Calculated properties

TaN in P6̄m2, P bound to the Ta vacancy, phosphorus with 2 N in its first coordination shell by PBEsol on rescaled r²SCAN geometries (remark: not checked against measurements; the small cell strains the interstitial, raising its energy) -> vacancy trapping energy of interstitial phosphorus neglecting zero-point energy (positive when trapping is favorable) 6.11 eV, vacancy trap binding energy for the phosphorus interstitial (attraction positive, r2SCAN ZPVE included) 6.16 eV